DFT results

RPA@r2SCAN gives fluorite-type SiO2 an energy relative to the Pa-3 structure of 804.9 meV/atom. HSE06+D3 gives CO2 (P42/mnm, no. 136) (P42/mnm before relaxation) an energy relative to the Pa-3 structure of 6.77 meV/atom. rev-vdW-DF2 gives CTe2 (Pbcn, no. 60) an energy relative to the Pa-3 structure of -2.03 meV/atom.